First-principles data

With MACE-MPA-0 (machine-learned potential), we obtain for MgBi2ZrO6 [R-3] a ΔEf of -2.2 eV atom⁻¹. With WC, we obtain for ordered CsLi2As0.5Sb0.5 [Pmm2] a ΔEf of -0.7 eV atom⁻¹. Calculations on RbKTl2Br3Cl [Pm] with LDA yield a ΔEf of -1.5 eV atom⁻¹. With HSE06, we obtain for ordered Hg0.75Zn0.25Se0.5Te0.5 [Amm2] a ΔEf of -0.4 eV atom⁻¹. With HSE06, we obtain for Mn6Al2GaSi3 [Immm] (remark: doubtful: it relaxed to a cell whose proportions differ from the given one's by over 8%) a ΔEf of 0.0 eV atom⁻¹. With mBEEF, we obtain for W2MoSi6 [C222] (remark: doubtful: it includes the strain energy of another functional's geometry) a ΔEf of -0.2 eV atom⁻¹. With PET-OMat-S (machine-learned potential), we obtain for CaYAsS [R3m] a ΔEf of -1.8 eV atom⁻¹. With SCAN, we obtain for InGaAlP3 [Cm] (remark: doubtful: it includes the strain energy of another functional's geometry) a ΔEf of -0.5 eV atom⁻¹. Calculations on VNi [P4/mmm] with RPA@r2SCAN yield a ΔEf of -0.2 eV atom⁻¹. With rev-vdW-DF2, we obtain for NbW2Si6 [C222] (remark: doubtful: it includes the strain energy of another functional's geometry) a ΔEf of -0.3 eV atom⁻¹. Calculations on ordered Ga0.25Al0.75As0.25P0.75 [P3m1] with r2SCAN+SOC yield a ΔEf of -0.7 eV atom⁻¹. With LDA, we obtain for Ta4Al2CN [P-3m1] a ΔEf of -0.7 eV atom⁻¹. Calculations on aluminum monophosphide [P-6m2] with PET-OMat-S (machine-learned potential) yield a ΔEf of -0.1 eV atom⁻¹. Experimentally, AlP (F-43m) has a formation enthalpy of -166.5 kJ/mol (single crystal, 298 K). With MACE-MPA-0 (machine-learned potential), we obtain for ZrRhNiGa [F-43m] a ΔEf of -0.6 eV atom⁻¹. With r²SCAN, we obtain for KLiTe [P4/nmm] a ΔEf of -1.3 eV atom⁻¹. With PET-OMat-S (machine-learned potential), we obtain for Zr4TiZn [P4/mmm] a ΔEf of -0.1 eV atom⁻¹. With MACE-MPA-0 (machine-learned potential), we obtain for HfTi2SiO8 [Cmm2] a ΔEf of -3.1 eV atom⁻¹. Calculations on Ca6SeS4 [C2/m] with PBEsol yield a ΔEf of -1.9 eV atom⁻¹. Calculations on YHfPt4Ge2 [P-6m2] with MS2 (remark: doubtful: it includes the strain energy of another functional's geometry) yield a ΔEf of -1.0 eV atom⁻¹. Calculations on CuAgHgSnSe4 [I-4] with r²SCAN yield a ΔEf of -0.3 eV atom⁻¹. With MS-PBEl, we obtain for Mo3Ag [P2/m] a ΔEf of 0.4 eV atom⁻¹. Calculations on YLuGa2Te6 [Cm] with r2SCAN+D3(BJ)-ATM yield a ΔEf of -1.0 eV atom⁻¹. With PBEsol, we obtain for ZnGa3Al4 [Imm2] a ΔEf of 0.1 eV atom⁻¹. With r²SCAN, we obtain for TaCu [P-6m2] a ΔEf of 0.3 eV atom⁻¹.